formula	symmetry	system	functional	remark	result
CuNb	P63/mmc	-	DFT-LDA	-	formation energy 0.6 eV per atom
1T-TiS2	P-3m1	+1.2% shear strain between [1-100] and [11-20]	DFT-LDA	-	DOS within ~0.2 eV of EF 0.186 states/eV per atom; average vF 2.854 10⁵ m/s; E(ε) − E(0) 0.477 meV atom⁻¹; shear stress σs 0.752 GPa
Al2SnSi3O11	P1	-	rigid-ion Morse (force field)	doubtful: it includes the strain energy of another functional's geometry	alloy formation enthalpy from the P-1 parent compounds Al2Si4O11 and Al2Sn4O11 144.0 meV atom⁻¹
2H-tungsten ditelluride	-	(0001)-plane biaxial strain: +1.6%	HSE	-	calculated direct band gap 1.157 eV
GaCuPdCa	R3m	-	GGA-PBEsol	-	direction-averaged ρλ 10.37 10⁻¹⁶ Ω m²; bulk resistivity × MFP, basal plane 8.112 10⁻¹⁶ Ω m²; bulk resistivity × MFP, c direction 23.32 10⁻¹⁶ Ω m²; Poisson's ratio νH in the Hill approximation 0.299; polycrystalline longitudinal sound velocity 4.059 km s⁻¹; shear sound speed (polycrystalline) 2.174 km s⁻¹
SnInCuTe4	I-4	-	evGW@r2SCAN	-	calculated direct band gap 1.249 eV
Bi2Se3	P21/m	-	HSE	-	lowest zone-center optical phonon frequency (negative if imaginary) 37.45 cm⁻¹
W3VCN3	Amm2	-	HSE	-	formation energy -0.4 eV per atom
KGaGeSeS3	P1	-	PET-OMAD-S+D3(BJ) (machine-learned potential)	-	shear sound speed (polycrystalline) 1.820 km s⁻¹; Debye temperature ΘD from the average sound velocity 208.0 K
Ir4NiSi2	R-3m	-	rMGGAC	-	DOS within ~0.2 eV of EF 0.522 states/eV per atom
InHfSb	P4/nmm	-	r²SCAN	-	DOS within ~0.2 eV of EF 0.300 states/eV per atom
Mo2Ti	Cmcm	-	GGA-PBEsol	-	DOS within ~0.2 eV of EF 0.865 states/eV per atom; modulus of rigidity (Hill average) 76.83 GPa; E_VRH 206.1 GPa; polarization-averaged intraband plasma energy 6.009 eV; direction-averaged ρλ 7.336 10⁻¹⁶ Ω m²; Poisson's ratio νH in the Hill approximation 0.342